According to HSE06+D3(BJ), 1T-TiTe₂ [P3̄m1] (lattice parameters set to TaTe₂ values) has a mean density of states in a window of roughly ±0.2 eV centred on EF of 0.325 states/eV per atom and an average vF of 5.895 10⁵ m/s.
At the WC level, cubic PdIn₂ [Fm3̄m] shows a mean density of states in a window of roughly ±0.2 eV centred on EF of 0.388 states/eV per atom and an average vF of 11.43 10⁵ m/s.